We ran r²SCAN ΔSCF on HSE06 geometries on a Si atom (bonded to 3 O at 1.62 to 1.63 Å and 1 C at 1.87 Å; 0.5 Å into the amorphous SiO2 from the interface) in a stack of SiO2 on 4H-SiC(1-100) (remark: atoms' shifts narrowly missed their lab check; one small model of the interface; the frozen core made Si's shifts 12% too large in test molecules; includes this model's interface dipole) and found that its ΔBE(Si 2p) vs. the 4H-SiC interior mean is 1.67 eV.

When the gas-phase ion-pair formation e⁻ + Sn(vinyl)3 → Sn(vinyl)2⁺ + C2H3⁻ + e⁻ is calculated with B2GP-PLYP-D3(BJ)//ωB97X-D3(BJ) (remark: not checked against measurements), the thermochemical threshold at 0 K is 8.94 eV.

When a C atom (in a molecule with no bond to the surface; bonded to 2 C and N) of intact adsorbed aniline on amorphous SiO2 surface with OH at an areal density of 4.1 nm⁻² (coverage 0.69 per nm²) is calculated with r²SCAN on r²SCAN+rVV10 geometries (remark: one small patch, and a learned potential made the glass; the surface is metastable, as it has a lower form), the Q_Bader of C (ground state) is 0.24 e, the Bader charge on C in the core-hole state, including the charge of the hole is -0.85 e and the gain in QTAIM electron population of the adsorbate due to the core hole (exaggerates the charge transfer) is 0.08.

When the H interstitial paired with a Hf monovacancy in monoclinic HfO2 (charge -1) is calculated with r²SCAN (remark: such values missed their lab check), the O 1s initial-state CLS (binding-energy scale, perfect-crystal reference) of one atom at a distance of 1.5 Å from the defect centre is 0.56 eV, the O 1s initial-state CLS (binding-energy scale, perfect-crystal reference) of one atom at a distance of 2.1 Å from the defect centre is -0.94 eV, the initial-state ΔEB(O 1s), defective minus perfect crystal, for a single atom 2.2 Å from the defect centre (lower signed value of 2 site types there) is 1.33 eV, the initial-state ΔEB(O 1s) w.r.t. perfect crystal (one atom at r = 2.2 Å from defect center, higher-valued of 2 site types at this r) is 1.84 eV, the O 1s initial-state CLS (binding-energy scale, perfect-crystal reference) of one atom at a distance of 2.4 Å from the defect centre is -0.80 eV and the O 1s initial-state CLS (binding-energy scale, perfect-crystal reference) of one atom at a distance of 2.8 Å from the defect centre is -0.66 eV.

When Fe on Si's site in β-Si3N4 in P63/m is calculated with r²SCAN with HSE06 band edges (remark: less sure for a partly filled d or f shell; the host's gap may be too narrow; this method missed its lab check), the trap level Et − Ev (1+/0) is 0.50 eV, the trap depth Ec − Et (1+/0) is 5.27 eV, the trap level Et − Ev (0/1-) is 1.23 eV, the trap depth Ec − Et (0/1-) is 4.54 eV, the trap level Et − Ev (1-/2-) is 4.04 eV and the trap depth Ec − Et (1-/2-) is 1.72 eV.

When a vacancy of Zr in HfZrO4 in Pc (net spin 0 μB at charge 0 and 1 μB at charge -1) is calculated with DD-r²SCAN (remark: the same atoms are lower as another defect; a lower electronic state was found; one vibration describes it poorly; the carrier changes its orbital on the way; such barriers missed their lab check, and real ones can be far lower), the activation barrier for capture of an electron at charge 0, Marcus model is 0.11 eV.

We ran r²SCAN+rVV10 on a wurtzite-phase Al0.67Sc0.33N(0001) layer between two platinum (111) contacts held at the same potential (8 cation planes thick, ordered alloy with zigzag chains of the rarer cation, fcc Pt strained to fit the film, abrupt single-domain model, with 1/3 N removed and 1/3 O added for each outermost cation at its top interface, polarized away from the top interface) (remark: not checked against measurements) and found that its electric field across the film thickness (negative when opposing the polarisation) is 1.1 MV/cm.

We ran PBE0-D3(BJ)//ωB97X-D3(BJ) on the gas-phase dissociative ionization e⁻ + WOCl4(PMe3) → WCl4(PMe3) + O⁺ + 2 e⁻ (remark: not checked against measurements) and found that its thermochemical threshold at 0 K is 19.18 eV.

We ran DFT-LDA on Hf0.5Zr0.5O2, polar orthorhombic phase (Pca21) ((101) film at +1% biaxial strain, one quasi-random Hf16Zr16O64 cell, single domain, axis 1 the long one and 3 along the polarization as counted from fluorite) (remark: not checked against measurements) and found that its 33 component of the piezoelectric stress tensor e is -1.53 C/m2, its 31 component of the piezoelectric stress tensor e is -1.39 C/m2, its 32 component of the piezoelectric stress tensor e is -1.44 C/m2, its 15 component of the piezoelectric stress tensor e is -0.18 C/m2 and its 24 component of the piezoelectric stress tensor e is 0.78 C/m2.

When R3m InGaZnO4 with Hf substituted for 4% of the Ga atoms (4.9×10²⁰ cm⁻³) (crystal with Ga and Zn in separate layers, periodic array of neutral dopants, at the undoped r2SCAN lattice, no spin-orbit coupling) is calculated with LAK on r²SCAN geometries (remark: not checked against measurements), the valence-band shift ΔEv relative to the undoped crystal, aligned at the host cores is -0.016 eV, the spectral weight retained by the valence band edge is 97 %, the VBM weight on Hf is 0.1 %, the shift of the conduction band minimum on doping, referenced to the host atomic cores is 0.016 eV, the fraction of spectral weight preserved at the conduction band edge is 99 % and the Hf-projected weight of the conduction-band edge is 0.5 %.

We ran r²SCAN on Mg-doped Σ5 (210)[001] symmetric tilt grain boundary in fcc Ir (substituting for Ir, 3.03 solute atoms per nm²) and found that its minimum Mg-Ir distance is 2.83 Å, its Bader charge qB of the Mg impurity is 1.65 e and its expansion normal to the boundary relative to the clean boundary is 0.08 Å.

We ran r²SCAN on a Ga atom (with a share of the trapped electrons; neighbours O at 1.77, 1.83 and 1.84 Å; nearest metal Zn at 2.75 Å; 1.71 Å from the defect) at an O vacancy (charge 0; the missing O was bonded to 1 In, 1 Ga and 1 Zn; nearest metals In at 1.6 Å, Ga at 1.7 Å, Zn at 1.8 Å, In at 3.7 Å and Zn at 4.0 Å) in amorphous InGaZnO4 of low density (4.75 g/cm³) (remark: not checked against measurements; a learned potential made the glass; with the core hole its sign may differ) and found that its initial-state ΔBE(Ga 1s) vs. the Ga mean in the defect-free film is 0.18 eV and its Ga 1s BE shift (initial state only, same atom, defective minus pristine) is 0.54 eV.

We ran transition-state theory with Eckart tunneling on r²SCAN-D4//ωB97X-D3(BJ) on the gas-phase abstraction RhCl3 + H → RhCl2 + HCl (remark: not checked against measurements; in ωB97M-V at 300 °C it's limited by collisions, so only an upper bound; a ground state's spin is unsure; needs a change of spin, so may be far slower; overstated, as the saddle lies below the reactants) and found that its log10 of the high-pressure limiting rate coefficient in cm³ molecule⁻¹ s⁻¹ for the doublet channel at 100 °C is -8.7, its log10 of the high-pressure limiting rate coefficient in cm³ molecule⁻¹ s⁻¹ for the doublet channel at 200 °C is -8.6, its log10 of the high-pressure limiting rate coefficient in cm³ molecule⁻¹ s⁻¹ for the doublet channel at 300 °C is -8.6 and its log10 of the high-pressure limiting rate coefficient in cm³ molecule⁻¹ s⁻¹ for the doublet channel at 400 °C is -8.5.

We ran ωB97M-V with measured sublimation enthalpies on the reaction MoF6(g) + 2 NH3(g) → Mo(s) + N2(g) + 6 HF(g) (remark: this method missed its lab check) and found that its reaction enthalpy at 298 K is 0.56 eV.

We ran r²SCAN+rVV10 on Cr(CO)6 on Si(100)-(2×1) with each dimer atom capped by a single H (coverage 0.85 per nm², intact) and found that its E_def,surf is 0.00 eV, its deformation energy of the adsorbate is 0.00 eV, its interaction energy of the deformed adsorbate and surface is -0.40 eV and its change in nonlocal dispersion energy on adsorption is -0.33 eV.

We ran GGA-PBEsol on a random distribution of rhodium vacancies in rhodium silicide (RhSi) in P213, no. 198 (6.2 per 100 lattice sites, or 12% of the Rh sites) and found that its typical dNN(Rh–Rh) is 2.84 Å, its typical shortest Rh–Si distance for each Rh atom is 2.41 Å and its typical dNN(Si–Si) is 2.81 Å.

We ran r²SCAN+rVV10 on the reaction Si-H + HCl → Si-Cl + H2 of one molecule with one Si-H bond in hydrogenated amorphous silicon carbide (SiC:H) with 42% H (modelled as Si40C44H60) (at one 1.51 Å bond picked as typical, with the attacked Si bonded to 1 H and 3 C, and the leaving H to 1 Si, with the molecule beside it, before it reacts) (remark: the glass is a bond-switching model) and found that its net Bader charge of the silicon atom under attack is 2.76 e, its Bader effective charge of the departing H atom is -0.67 e, its Bader charge of the chlorine from the molecule is -0.42 e and its Bader effective charge of the H atom that undergoes transfer is 0.33 e.

When the Zn–vacancy pair moving on the Ga sublattice in beta-Ga2O3 (path: the lowest for long-range travel along one line, charge -4) is calculated with HSE (remark: the pair may not be bound; a rival form or path lies close; not checked against measurements), the ΔP_min, lowest principal value of the transition-state elastic dipole tensor less the orientational average of the ground-state one (P > 0 for expansion) is -6.8 eV, the middle principal value of the elastic dipole difference between the transition state and the orientational average of the ground state, positive for expansion is 1.2 eV and the largest principal value of the saddle-point elastic dipole tensor relative to the orientationally averaged ground-state dipole tensor (positive for lattice expansion) is 15.6 eV.

We ran detailed balance with unit sticking on r²SCAN+rVV10//rev-vdW-DF2 on cyclo[CH2CH2CH2CH2CH2] adsorbed on Ru(0001) (remark: the same calculation in rev-vdW-DF2 missed its lab check on binding energies) and found that its log10 of the thermal desorption rate constant k_des in s⁻¹ at 200 °C is 7.8, its log10 of the thermal desorption rate constant k_des in s⁻¹ at 300 °C is 9.2 and its log10 of the thermal desorption rate constant k_des in s⁻¹ at 400 °C is 10.2.

When gaseous MoOClBr (name: bromochlorooxomolybdenum) is calculated with ωB97X-D3(BJ), the ZPE correction is 0.138 eV.

When the reaction Mo(OH)Cl* → MoCl* + OH* on Mo/N-terminated β-Mo2N(001) is calculated with r²SCAN+rVV10//rev-vdW-DF2 (remark: the same calculation in rev-vdW-DF2 missed its lab check), the Ea from the adsorbed reactant is 1.14 eV.

When a superlattice of alternating (001) layers of perovskite SrTiO3 and CaHfO3 (1 and 1 cation planes in turn, stress-free) is calculated with HSE06 on r²SCAN+rVV10 geometries (remark: not checked against measurements), the energy of formation from the perovskites, 0.5 SrTiO3 + 0.5 CaHfO3 is 126.1 meV per formula unit.

We ran r²SCAN+rVV10 on an m-ZrO2 (-101) slab in vacuum (P21/c, 8 cation layers) (1×2 cell, bare) (remark: not checked against measurements) and found that its interlayer spacing between cation layers 1 and 2 (numbered from the surface, averaged over both faces) is 1.739 Å, its interlayer spacing between cation layers 2 and 3 (numbered from the surface, averaged over both faces) is 1.867 Å, its interlayer spacing between cation layers 3 and 4 (numbered from the surface, averaged over both faces) is 2.008 Å and its interlayer spacing between cation layers 4 and 5 (numbered from the surface, averaged over both faces) is 1.912 Å.

When gaseous MoH2F3⁺ (triplet, rearranged, cation of: trifluorodihydridomolybdenum) is calculated with B2GP-PLYP-D3(BJ)//ωB97X-D3(BJ) (remark: the singlet is spin-contaminated, so the true gap is probably about twice this), the ΔE_elec(singlet − triplet) is 0.39 eV.